DFT results

Within LAK ΔSCF on r2SCAN geometries, a Zn atom (neighbours O at 1.96, 1.97, 2.04 and 2.05 Å; nearest metal Zn at 2.65 Å; 3.93 Å from the defect) at an O vacancy (charge +2; the missing O was bonded to 2 Ga and 1 Zn; nearest metals Ga at 3.0 Å, Zn at 3.0 Å, Ga at 3.0 Å, Ga at 3.0 Å and Ga at 3.7 Å) in amorphous Ga-Zn oxide (Ga:Zn = 1:1) (remark: not checked against measurements; a learned potential made the glass; includes a lasting rearrangement of the glass; without the cell's charged background, about 0.2 eV higher per unit of positive charge) is found to have a Zn 2p chemical shift in binding energy, referenced to the average of all Zn sites in the defect-free film of 0.14 eV.

A Zn atom (neighbours O at 1.98, 2.00, 2.11, 2.24, 2.29 and 2.47 Å; nearest metal Zn at 2.87 Å) in amorphous Ga-Zn oxide (Ga:Zn = 2:1) (defect-free, quenched sample 3) was studied in r2SCAN ΔSCF (remark: not checked against measurements; a learned potential made the glass), where its Zn 2p chemical shift in binding energy, referenced to the average of all Zn sites in the defect-free film equals 0.07 eV.

Within LAK ΔSCF on r2SCAN geometries, a Zn atom (neighbours O at 1.86, 1.94, 1.97 and 2.06 Å; nearest metal In at 2.96 Å; 2.44 Å from the defect) at interstitial H (charge +1; as a hydroxyl; nearest metals Zn at 2.4 Å, Zn at 2.4 Å, Zn at 2.6 Å, Zn at 2.6 Å and In at 2.6 Å) in amorphous In-Zn oxide (In:Zn = 1:3) (remark: not checked against measurements; a learned potential made the glass; without the cell's charged background, about 0.2 eV higher per unit of positive charge) is found to have a Zn 2p chemical shift in binding energy, referenced to the average of all Zn sites in the defect-free film of 0.09 eV.

Within HSE06 ΔSCF, a Zn atom (bonded to 4 O at 1.98 to 2.17 Å and 1 F at 2.19 Å; bonded to the added F; 7.0 Å into the amorphous InGaZnO4 from the other interface) at an O vacancy with added F (charge +1; 6.3 Å into the amorphous InGaZnO4 from the interface) in a stack of bilayer of a-Al<sub>2</sub>O<sub>3</sub> on top of a-InGaZnO<sub>4</sub> (remark: atoms' shifts narrowly missed their lab check; one small model of the interface) is found to have an E<sub>B</sub>(Zn 2p, with defect) − E<sub>B</sub>(Zn 2p, same atom without defect) of 0.54 eV.

Within LAK ΔSCF on r2SCAN geometries, a Zn atom (with a share of the trapped electrons; neighbours O at 2.00, 2.01 and 2.03 Å; nearest metal Zn at 2.61 Å; 1.9 Å from the defect) at an O vacancy (charge 0; the missing O was bonded to 4 Zn; nearest metals Zn at 1.6 Å, Zn at 1.9 Å, Zn at 1.9 Å, Zn at 3.0 Å and In at 3.6 Å) in amorphous InGaZnO_x (In/Ga/Zn molar ratio 1/1/4) (remark: not checked against measurements; a learned potential made the glass) is found to have a Zn 2p chemical shift in binding energy, referenced to the average of all Zn sites in the defect-free film of -0.02 eV.

A Zn atom (with a share of the trapped electrons; neighbours O at 1.93 and 1.96 Å; H at 2.05 Å; nearest metal Zn at 2.35 Å; 1.82 Å from the defect) at an O vacancy with one H 2.6 Å away (charge -1; as H on metal; the missing O was bonded to 1 Ga and 2 Zn; the metals nearest to the vacant site are Zn at 1.4 Å, Zn at 1.5 Å, Zn at 1.8 Å, Ga at 2.5 Å and Zn at 2.9 Å) in amorphous Ga-Zn-O with Ga:Zn = 1:5 was studied in HSE06 ΔSCF on r2SCAN geometries (remark: not checked against measurements; a learned potential made the glass; it may ionize in a larger cell; metals trap two of the electrons, and in HSE06 such forms are almost never as stable as charge +1; without the cell's charged background, about 0.2 eV higher per unit of positive charge), where its Zn 2p chemical shift in binding energy, referenced to the average of all Zn sites in the defect-free film equals 0.25 eV.

Within HSE06 ΔSCF on r2SCAN geometries, a Zn atom (with a share of the trapped electrons; neighbours O at 1.91 and 1.91 Å; nearest metal Ga at 2.45 Å; 1.52 Å from the defect) at an O vacancy (charge 0; the missing O was bonded to 1 Ga and 3 Zn; nearest metals Zn at 1.5 Å, Ga at 1.6 Å, Zn at 2.0 Å, Zn at 2.7 Å and Zn at 3.5 Å) in amorphous InGaZnO_x (In/Ga/Zn molar ratio 1/3/6) (remark: not checked against measurements; a learned potential made the glass) is found to have a Zn 2p chemical shift in binding energy, referenced to the average of all Zn sites in the defect-free film of 0.14 eV.